Calculated properties

KCu5S4 (P-4m2) / PBEsol / crystal density: 4.82 g/cm3 / N(E$_F$): 0.56 per eV per atom
NaCu2H3S2O10 (C2/m) / a study of an altermagnet's splitting in HSE06 (with r²SCAN's k-mesh correction) (remark: from a coarse k-mesh) / mean altermagnetic spin-splitting energy calculated with the HSE06 hybrid functional: 0.036 eV
Co1 N2 Sr2 (I4/mmm, tetragonal), double counting: following, kelvin: 1200 / PBEsol+DMFT at 1200 K / minimum of the magnetic-ion character at the VBM and at the CBM (DMFT, 0 if gapless or if the gap is set by a wide band): 57 %
Cu1 Ni1 Zr4 (I422, tetragonal) / r²SCAN / rigidity modulus: 16 GPa / modulus of elasticity: 45 GPa
Au1 Cl3 Rb1 (C2/m, monoclinic) / HSEsol / formation energy from the elements: -1.11 eV/atom
Ga1 I1 Te1 (Pnma, orthorhombic) / r²SCAN+rVV10 / crystal density: 5.15 g/cm3 / E$_{hull}$ (compound itself excluded from the hull): -37 meV/atom / cohesive energy (E$_{coh}$): 2.82 eV/atom [measured: Ga1 I1 Te1 (phase not stated): density 4.75 g/cm³]
Ba1 Mn1 O2 (P2$_1$/c, monoclinic) / r²SCAN+U / average volume per atom: 17.0 Å3/atom
Cs2CuAuH6 (I4/mmm) / r²SCAN / formation energy from the elements: -0.16 eV/atom